| formula | system | functional | remark | result |
|---|---|---|---|---|
| substitutional nitrogen impurity (N_O) in amorphous InGaZnO$_{4}$ prepared by melt quenching at 270 K/ps | at an O site originally bonded to Ga at 1.90 Å, Zn at 1.98 Å, Zn at 2.05 Å, In at 2.19 Å, Fermi level at the conduction band minimum, against ½N2 and ½O2 | DD-PBE0 | a learned potential made the glass; not checked against measurements, and a related check on crystals missed; a single hole may be bound too weakly; one site in one model | E$_{form}$, charge state 0 4.79 eV |
| amorphous SiO2 with 4.1 OH per nm² | reaction O-H* + HfI4 → O-HfI3* + HI, 1.45 nm² cell | r2SCAN+rVV10 | one patch of a glass that a learned potential made; the slab has a lower form | bond distance of the new Hf-O bond in the final state 1.91 angstrom |